Task: estimate the B2GP-PLYP-D3(BJ)//ωB97X-D3(BJ) result for gaseous Ni(Me-amd)2 (name: bis(N,N'-dimethylacetamidinato)nickel) (remark: not checked against measurements; this method's vertical and adiabatic electronic energies are in an impossible order, so at least one is poor).
Answer: vertical ionisation energy (VIE) 6.41 eV

Task: estimate the PBEsol result for Ge segregated at the Σ9 (114)[1$\bar{1}$0] symmetric tilt grain boundary in fcc Rh (1 solute atom per 1.23 nm²) (remark: the same calculation in r2SCAN missed its lab check).
Answer: segregation energy at the most stable site, relative to a substitutional site in bulk Rh (negative = favorable segregation) -0.37 eV

Q: What does r2SCAN molecular dynamics give for one impact of a neutral 25 eV Ar atom on α-quartz SiO$_2$(0001) with 9.7 geminal silanols per nm² plus 5.6 HCl per nm² (incident along the normal, on a line that passes 1.41 Å from Cl 2.6 Å above the top and 1.92 Å from H 2.7 Å above the top, slab at 0 K) (remark: one trajectory, not a mean)?
A: The Ar projectile depth at deepest penetration (from the topmost host atom, positive downward) is -0.20 angstrom, the projectile–Cl d$_{min}$ over the whole run is 1.96 angstrom, the projectile–H d$_{min}$ over the whole run is 1.70 angstrom, the projectile–O d$_{min}$ over the whole run is 1.99 angstrom and the projectile–Si d$_{min}$ over the whole run is 2.11 angstrom.

Task: estimate the RPBE result for P at the Σ13 (510)[001] symmetric tilt grain boundary in fcc Cu (1.02 solute atoms per nm²) (remark: the same calculation in r2SCAN missed its lab check).
Answer: segregation energy at the most favorable segregation site, referenced to the lowest-energy bulk Cu site (negative means segregation is favorable) -0.69 eV

Q: What does harmonic transition-state theory on RPBE//rev-vdW-DF2 give for (CH$_3$)$_3$CNH$_2$* dissociation to CH$_3$C(CH$_2$)(CH$_3$)NH$_2$* + H* on F/Ru(0001) with 11.8 F atoms/nm² (supercell area of 1.02 nm²) (remark: the barrier may be too high, as the path starts above the reactants' lowest state; any barrier to entering the layer is left out; may be too fast, as any rise to the separated fragments isn't counted)?
A: The log10 of the reactive sticking coefficient at 300 °C, neglecting site blocking by the layer is -19.9.

Task: estimate the r2SCAN+rVV10 result for the band of the Hf-N stretch of N bonded to two C and Hf (mixed with the rock of CH3 bonded to N; rock of CH3 bonded to C; one mode per cell) at the reacting site after the step N-H* + Hf(NEtMe)4 → N-Hf(NEtMe)3* + HNEtMe on (NH$_2$ + H)/AlN(10$\bar{1}$0) at full coverage (one NH$_2$ atop each surface Al, one H atop each surface N) (0.9 nm² surface cell) (remark: the product may have lower forms).
Answer: average length of the stretching bonds 2.097 angstrom

Q: What does PBEsol give for the band of the symmetric Ge-H stretch of GeH3 bonded to Ge (one mode per cell) at the reacting site after the step Ge2H6(g) → Ge2H5* + H* (at the two atoms of one dimer (bare Si and bare Si)) on Si(001)-2×1 with all other surface sites capped by H (2.4 nm² surface cell) (remark: the product may have lower forms)?
A: The average length of the stretching bonds is 1.537 angstrom.

Task: estimate the HSE06 ΔSCF on r2SCAN+rVV10 geometries result for a Co atom (bonded to 7 C) of intact adsorbed CoCp(CO)2 on bare MgO(100) surface (θ = 0.71 nm⁻²) (remark: not checked against measurements; less sure, as electrons probably drifted into a level that the hole pulls down; less sure for a transition metal in a compound).
Answer: Co 2p3/2 core-level shift relative to Co bonded to 7 C in gas-phase CpCo(CO)2 -0.28 eV

Task: estimate the HSE06 on r2SCAN geometries result for an O atom (bonded to 1 In and 3 Zn at 1.94 to 2.30 Å) in In-Zn-O in the amorphous phase (In:Zn at. ratio 2:1) (pristine, quenched model 6) (remark: such values missed their lab check; a learned potential made the glass).
Answer: ¹⁷O NMR quadrupolar coupling parameter C_Q -2.91 MHz

Task: estimate the r2SCAN result for an O atom (bonded to 4 In; 2.60 Å from the defect) at an O vacancy with one H 3.2 Å away (charge -1; as H on metal; the missing O was bonded to 4 In; the metals nearest to the vacant site are In at 1.8 Å, In at 1.8 Å, In at 2.4 Å, In at 3.8 Å and In at 3.8 Å) in amorphous In-Ga oxide (In:Ga = 3:1) (remark: such values missed their lab check; a learned potential made the glass; metals trap two of the electrons, and in HSE06 such forms are almost never as stable as charge +1).
Answer: ¹⁷O NMR quadrupolar coupling parameter C_Q -1.66 MHz and quadrupole asymmetry parameter η 0.40

Task: estimate the PBEsol result for the band of the O-H stretch of weakly hydrogen-bonded OH bonded to two Hf (the lower in wavenumber of 2 such; one mode per cell) at the reacting site before the step O-H* + O-HfCl3* → (O)2HfCl2* + HCl (earlier: HfCl4 binds at O-H and loses Cl as HCl) on a-HfO$_2$ terminated by OH at an areal density of 6.7 nm⁻² (1.2 nm² surface cell) (remark: such values missed their lab check in r2SCAN+rVV10; one small patch, and a learned potential made the glass).
Answer: harmonic frequency 3469 cm^-1

Task: estimate the PBE0-D3(BJ)/SMD//B3LYP-D4 result for the aqueous oxidation of the Si-P bond of Si(OH)3-PH2 (a cluster model of phosphorus-doped silicon) by H2O2 (3 further explicit waters, etchant at 1 mol/L, multistep oxidation) (remark: this method missed its lab check; in ωB97M-V/SMD it lies below a neighboring minimum, so is no barrier from that side).
Answer: Gibbs energy of activation for TS1 measured from the separated reactants (Si-O formation and H transfer, 25 °C) 69.3 kJ/mol

Q: What does r2SCAN ΔSCF on r2SCAN+rVV10 geometries give for an N atom (in C4H12HfN2; bonded to 2 C and Hf; one of 2 alike) of the adsorbed product of the step O-H* + O-Hf(NMe2)3* → (O)2Hf(NMe2)2* + HNMe2 (earlier: Hf(NMe2)4 binds at O-H and loses NMe2 as HNMe2) on Ta$_2$O$_5$ (amorphous, 4.7 surface OH per nm²) (θ = 0.79 nm⁻²) (remark: not checked against measurements; one small patch, and a learned potential made the glass; the surface is metastable, as it has a lower form; the product may have lower forms)?
A: The N 1s XPS chemical shift vs. N bonded to 2 C and one Hf in gaseous tetrakis(dimethylamido)hafnium is -0.36 eV, the initial-state N 1s binding energy shift (vs. N bound to 2 C and Hf in gaseous TDMAH) is 0.39 eV and the screening contribution ΔE$_{scr}$ to the N 1s XPS shift from N with 2 C and one Hf as nearest neighbours in Hf(NMe2)4 vapour is -0.75 eV.

Q: What does HSE06 give for a substitutional Pd impurity in diamond-cubic Ge (minimum-energy configuration at every charge state) (remark: the spin is unsure)?
A: The change in defect formation energy at -1.5% volumetric strain under hydrostatic deformation, charge state 0 is -14 meV, the change in defect formation energy at +1.5% volumetric strain under hydrostatic deformation, charge state 0 is 12 meV, the ΔE$_f$ at -2% biaxial strain in the (001) plane, lowest-energy defect orientation, q = 0 is -361 meV, the ΔE$_f$ at +2% biaxial strain in the (001) plane, lowest-energy defect orientation, q = 0 is -130 meV, the formation enthalpy change of the defect in charge state 0 with uniaxial loading along [110] to -1% strain, preferred orientation is -81 meV and the formation enthalpy change of the defect in charge state 0 with uniaxial loading along [110] to +1% strain, preferred orientation is -63 meV.

Task: estimate the optB88-vdW//rev-vdW-DF2 result for the reaction NiCl2* → NiCl* + Cl* on Al-terminated NiAl(100) (remark: the same calculation in rev-vdW-DF2 missed its lab check; it probably has a faster way to split).
Answer: barrier height from the adsorbed reactant to the transition state 0.16 eV and transition-state energy relative to the gas-phase reactant -5.39 eV

Task: estimate the HSE06 result for the Ni adatom on freestanding 1L-WSe$_2$ (2H, biaxial strain ε = +4%) (remark: the same atoms are lower as another defect; such sites, shapes and spins missed their lab check).
Answer: N_↑ − N_↓ (q = +1) 1 μB, d(Ni–Se) to the nearest neighbour at q = +1 2.36 angstrom, vertical distance of Ni above the outermost atomic plane, charge +1 1.17 angstrom, Bader charge of the Ni atom in charge state +1 0.51 e, N_↑ − N_↓ (q = 0) 0.0 μB and d(Ni–Se) to the nearest neighbour at q = 0 2.25 angstrom

Task: estimate the r2SCAN+rVV10 result for a single F adatom on monolayer 1T-PtSe2 (remark: not checked against measurements).
Answer: adsorption energy referenced to the isolated gas-phase atom (negative if bound) -2.050 eV

Q: What does r2SCAN+rVV10 give for a shorted capacitor of polar (Pca21) ZrO2 (001) between Ti-ended TiN(111) electrodes (8 cation planes thick, rock-salt TiN strained to fit the film, abrupt single-domain model, polarization counted from cubic fluorite, with 1 O removed for each outermost cation at its top interface, polarized toward the top interface, at the interface that the polarization points away from) (remark: not checked against measurements; the film became distorted at an interface)?
A: The interfacial O–Ti contact density (O in the film, Ti in the electrode) is 22.5 per nm², the min. contact length (film O to electrode Ti) is 2.07 angstrom, the mean contact distance between the film's oxygen and the electrode's titanium atoms is 2.15 angstrom, the interfacial Zr–Ti contact density (Zr in the film, Ti in the electrode) is 25.0 per nm², the min. contact length (film Zr to electrode Ti) is 2.90 angstrom and the mean contact distance between the film's zirconium and the electrode's titanium atoms is 3.42 angstrom.

Task: estimate the HISS + transition-state theory with r2SCAN prefactors result for an O vacancy occupied by a single H atom in amorphous In$_2$O$_3$, 150-atom cells (per-site values, averaged) (remark: a learned potential made the glass; not checked against measurements; only 5 of 12 sites gave a value; in r2SCAN it would probably ionise first at some sites).
Answer: log10(k/s⁻¹) for the lowest-barrier M–H → hydroxyl conversion at 100 °C, q = +1 -3.4, log10(k/s⁻¹) for the lowest-barrier M–H → hydroxyl conversion at 250 °C, q = +1 1.4 and log10(k/s⁻¹) for the lowest-barrier M–H → hydroxyl conversion at 400 °C, q = +1 4.1

Task: estimate the DD-PBE0 on HSE06 geometries result for Cr at the Ti position in rutile (TiO$_2$) (charge -1, spin 3/2, about D2h symmetry, nucleus: O with 2 Ti at 1.89 to 1.94 Å and 1 Cr at 1.98 Å, 1.98 Å from the atom with the most spin, mean of 4 alike).
Answer: Fermi contact hyperfine coupling a$_{iso}$ of ¹⁷O 2.27 MHz, ¹⁷O anisotropic HFCC A$_{aniso}$ (A∥ = A$_{iso}$ + 2A_aniso) 1.15 MHz, C$_Q$(¹⁷O) 2.00 MHz and spin-up minus spin-down electron count in the atom's Voronoi cell 0.018 electrons

Task: estimate the r2SCAN result for an O atom (bonded to 2 Ga and 1 Zn; 3.75 Å from the defect) at an O vacancy holding two H (charge 0; as two H on metals; the missing O was bonded to 1 In, 1 Ga and 2 Zn; nearest metals Zn at 1.9 Å, Zn at 2.0 Å, In at 2.2 Å, Ga at 2.3 Å and Ga at 3.6 Å) in amorphous multicomponent oxide with In, Ga and Zn cations in a mole ratio of 1:4:1 (remark: such values missed their lab check; a learned potential made the glass; includes a lasting rearrangement of the glass).
Answer: ¹⁷O NMR quadrupolar coupling parameter C_Q 4.83 MHz and quadrupole asymmetry parameter η 0.21

Task: estimate the LDA result for antipolar o-ZrO$_2$ (Pbca) with 6.25% Lu cation substitution compensated by 1.56% vacancies on the O sublattice (epitaxially strained to the (001) plane of the polar phase at -2% biaxial strain, in its own lowest-energy orientation, single Zr$_{30}$Lu$_2$O$_{63}$ SQS) (remark: not checked against measurements).
Answer: total energy difference with respect to the Pca2_1 ferroelectric film -40.7 meV per formula unit

Q: What does r2SCAN+rVV10 give for a near-interface hydrogen interstitial in a-HfO$_2$/ML-MoS$_2$ (on the a-HfO$_2$ side, 0.5 Å from interface 2, bonds: 1 O at charge +1, 1 Hf at charge -1) (remark: one site in one model; one charge is only metastable; the same calculation in HSE06 missed its lab check)?
A: The E$_t$ − E$_V$ (+1/-1, ML MoS$_2$) is 2.63 eV.

Q: What does rev-vdW-DF2 give for the reaction Si2H6* → 2 SiH3* on Ru/Si-terminated CsCl-type RuSi(110) precovered with 6.2 CO per nm² (supercell area of 0.97 nm²) (remark: not checked against measurements; an adsorbate has partly split; an adsorbed state may be short-lived; it may split as it lands)?
A: The ΔE$_r$ (each adsorbed species calculated separately) is -1.47 eV.